Calculated properties

DFT (r2SCAN) run on CdZn3S4 [Pmn21], (010) surface, 13.4 Å film finished: electron affinity = 3.89 eV
DFT-LDA run on Sr3PdSn3Bi2 [P31m, No. 157], neutral vacancy on the strontium sublattice, vs. pure elements, 27 atoms/cell (remark: doubtful: it includes the strain energy of another functional's geometry) finished: defect formation energy = 3.06 eV
hybrid DFT (HSE06) run on Mg5Ag6Cd [C2/m] (remark: doubtful) finished: density of states within about 0.4 eV of the Fermi level = 0.235 states/eV per atom
r2SCAN+SOC run on Ta4Ga2C [Pbam, No. 55] finished: density of states within about 0.4 eV of the Fermi level = 0.450 states/eV per atom
r2SCAN+SOC run on ZrCu3 [P63/mmc, No. 194] (remark: doubtful: it includes the strain energy of another functional's geometry) finished: energy of formation = -0.08 eV per atom
SevenNet-l3i5 (machine-learned potential) run on ZnBi2O4 [C2/m, No. 12], (010)-oriented surface, 3.4 Å thin film finished: surface energy = 0.29 J/m²
MS-B86bl run on CaPt2Ga2 [I4/mmm, No. 139], (100)-oriented surface, 4.1 Å thin film (remark: doubtful) finished: density of states within about 0.2 eV of the Fermi level = 0.589 states/eV per atom
DFT (r2SCAN) run on ordered Sn0.5Ge0.25Si0.25 [P63mc, No. 186], neutral vacancy on the germanium sublattice, vs. pure elements, 32 atoms/cell finished: defect formation energy = 0.42 eV
SOGGA11 run on RhAl3 [Cmcm, No. 63] finished: density of states within about 0.4 eV of the Fermi level = 0.208 states/eV per atom
DFT (r2SCAN) run on ordered Mg1.5Zn0.5IrSi [P3m1, No. 156], manganese replacing magnesium (next to 4 Ir, 4 Mg and 3 Si), site fraction 1/12 finished: lattice constant a = 4.132 Å, lattice constant c = 8.637 Å, mean distance from the doped site to its 11 nearest neighbours = 2.789 Å, change in volume per atom = -0.413 %
DFT (r2SCAN) run on ZrTi6Ge4 [R-3m, No. 166], (0001)-oriented surface, 14.0 Å thin film finished: mean distance to the nearest neighbour = 2.688 Å, distance between the film's outermost nuclei = 12.65 Å, shortest distance between two atoms = 2.669 Å
rVV10 run on HfPtTe4 [P-3m1, No. 164], neutral hafnium antisite on the tellurium site (next to 3 Hf), supercell of 24 atoms finished: density of states within about 0.4 eV of the Fermi level = 0.506 states/eV per atom
DFT (r2SCAN) run on Cs2LiAgCl4 [P4mm, No. 99] finished: reflectance at 589 nm = 7.428 %, refractive index at 589 nm = 1.749, extinction coefficient at 589 nm = 0.000, refractive index at 193 nm = 2.152, extinction coefficient at 193 nm = 0.162
PET-OMAD-S+D3(BJ) (machine-learned potential) run on CdZn2Se3 [P21/m, No. 11] finished: volume = 20.8 Å³ per atom
DFT (PBEsol) run on CoPd3 [I4/mmm] finished: net moment = 0.73 μB per atom [experimental value: CoPd3 (phase not stated): saturation moment per atom = 0.85 μB (extrapolated to 0 K and infinite field, magnetic induction)]
DFT (r2SCAN) run on Mn2Fe3Ni5 [P2/m], neutral Mn-on-Ni antisite (site 3 of 3), 30-atom cell finished: spin polarisation near the Fermi level = -35.31 %, net spin moment of the cell = 57.44 μB, largest spin moment on one atom = 3.479 μB
vdW-DF2 run on FeCo5Al4, (110)-oriented film, thickness ~8 Å, Zn replacing the outermost Al atoms (remark: doubtful) finished: spin polarisation near the Fermi level = -17.74 %
hybrid DFT (HSE06) run on ordered Cd0.5Zn0.5S [P3m1, No. 156] finished: calculated widest gap near the Fermi level = 2.555 eV, calculated gap between filled and empty levels = 2.555 eV
hybrid DFT (HSE06) run on MgYCu2 [Fm-3m, No. 225], (110)-oriented surface, 4.6 Å thin film (remark: doubtful) finished: density of states within about 0.2 eV of the Fermi level = 0.892 states/eV per atom
v2-sregTM run on ScPd3Au3 [R-3], (0001) surface, 9.3 Å film finished: density of states within about 0.2 eV of the Fermi level = 0.432 states/eV per atom
DFT-LDA run on ordered GaAlSTe1.5Se0.5 [P1, No. 1] (remark: doubtful: it includes the strain energy of another functional's geometry) finished: energy of mixing from GaAlSSe2 and GaAlSTe2 in the Cc structure = 10.04 meV/atom
hybrid DFT (HSE06) run on La3ScO6 [Amm2, No. 38], (010)-oriented surface, 9.3 Å thin film finished: ionization potential = 5.38 eV
DFT (r2SCAN) run on Li5PS [P4/mmm, No. 123], germanium replacing phosphorus, site fraction 1/8 (remark: doubtful) finished: calculated widest gap near the Fermi level = 1.342 eV
hybrid DFT (HSE06) run on CuHg2AlTe3Se [Pc, No. 7] (remark: doubtful: it includes the strain energy of another functional's geometry) finished: energy of mixing from CuHg2AlTe4 and CuHg2AlSe4 in the Pmn21 structure = 11.90 meV/atom